DFT results

HSE03 predicts that the (100) surface plane of CoCu2Ni3 (Pmn21) (7.4 Å film) (remark: doubtful: it includes the strain energy of another functional's geometry) has a surface energy of 1.76 J/m². CAM-B3LYP predicts that Al3As7Ga2In2 (Cm) has a calculated widest gap near the Fermi level of 4.076 eV and a calculated gap between filled and empty levels of 4.076 eV. HSE06 predicts that As substituting for Si in Pt3Si (Pnma) (1 in 8) has a substitution energy of 1.85 eV. HSE06 gives GeO8SiSr4 (Cmmm) a calculated band gap of 5.23 eV. TM predicts that SSc2SeTe (Cm) has a hole mass (harmonic mean over directions) of 0.485 m_e. GAM gives the (100) surface of Y3Te2Se (I4/mmm) (8.4 Å film) (remark: doubtful: it includes the strain energy of another functional's geometry) a surface energy of 0.61 J/m². r2SCAN gives AgCu4Hf4Pd3 (I4mm) a density of states within about 0.4 eV of the Fermi level of 0.382 states/eV per atom, a shear modulus (Hill average) of 56.20 GPa, a Young's modulus (Hill average) of 150.7 GPa, a highest zone-centre vibration of the computed cell of 185.2 cm⁻¹, an energy of mixing from HfPdCu and HfAgCu in the P4/mmm structure of -16.55 meV/atom and a Poisson's ratio (Hill average) of 0.341. r2SCAN gives perovskite SrIrO3 (Pnma) a density of states within about 0.4 eV of the Fermi level of 0.631 states/eV per atom. optB88-vdW predicts that Hf(La) in In8IrLa2 (Cmmm) (1 in 6) (remark: doubtful: it includes the strain energy of another functional's geometry) has a substitution energy of 2.13 eV. HSE06 gives a neutral Fe vacancy in LiTl2FeF6 (Fm-3m) (40-atom cell) a calculated widest gap near the Fermi level of 1.409 eV, a calculated gap between filled and empty levels of 1.409 eV, a net spin moment of the cell of 14 μB and a largest spin moment on one atom of 4.252 μB. HSE06 gives the (110) surface of Hg2SeTe (I-42d) (4.5 Å film) a calculated smallest direct gap of 1.909 eV. r2SCAN predicts that a neutral As interstitial in Ga4Al3As7 (P1) (42-atom cell, from the pure elements) has a formation energy of 3.76 eV.